Formula  System  Functional  Remark  out-of-plane polar cation–anion displacement in cation layer 1 [angstrom]  out-of-plane polar cation–anion displacement in cation layer 2 [angstrom]  out-of-plane polar cation–anion displacement in cation layer 3 [angstrom]  out-of-plane polar cation–anion displacement in cation layer 4 [angstrom]  out-of-plane polar cation–anion displacement in cation layer 5 [angstrom]  out-of-plane polar cation–anion displacement in cation layer 6 [angstrom]
CoAl(001)/PbZr0.5Ti0.5O3(001)/CoAl(001) capacitor (P4mm film, Co-terminated electrodes) under short-circuit boundary conditions  16 cation planes thick, ending in (Zr,Ti)O2 below and PbO above, ordered alloy, CsCl-type CoAl strained to fit the film, abrupt single-domain model, polarized away from the top interface, planes counted from the interface that the polarization points away from  r2SCAN+rVV10  not checked against measurements  0.42  0.27  0.41  0.31  0.41  0.31
short-circuited Mo(110)/HfO2(001)/Mo(110) capacitor with a polar Pca2_1 film  8 cation planes thick, bcc Mo strained to fit the film, abrupt single-domain model, polarization counted from cubic fluorite, with 1/2 O added for each outermost cation at its top interface, polarized away from the top interface, planes counted from the interface that the polarization points away from  r2SCAN+rVV10  not checked against measurements  0.33  0.30  0.31  0.31  0.31  0.32
a shorted capacitor of polar (Pca21) ZrO2 (111) between Ru(0001) electrodes  6 cation planes thick, hcp Ru strained to fit the film, abrupt single-domain model, polarization counted from cubic fluorite, with 1/2 N added for each outermost cation at its top interface, polarized toward the top interface, planes counted from the interface that the polarization points away from  r2SCAN+rVV10  not checked against measurements  0.18  0.20  0.20  0.19  0.20  0.24
short-circuited Al(001)/PbTiO3(001)/Al(001) capacitor with a tetragonal P4mm film  TiO2-terminated bottom, PbO-terminated top, 16 cation monolayers, fcc Al electrodes strained to match the film, abrupt single-domain supercell, polarization pointing toward the top electrode, plane 1 at the interface the polarization points away from  r2SCAN+rVV10  not checked against measurements  0.46  0.56  0.39  0.54  0.37  0.53